Compound & Symmetry & Method & Partial DOS of La 5d states at EF per eV and La atom & Partial DOS of La 4f states at EF per eV and La atom & Partial DOS of Pd 4d states at EF per eV and Pd atom & Partial DOS of Ge 4s states at EF per eV and Ge atom & Partial DOS of Ge 4p states at EF per eV and Ge atom \\
\hline
La2Pd3Ge5 & Ibam & DFT (r2SCAN) & 0.35 & 0.11 & 0.26 & 0.067 & 0.28 \\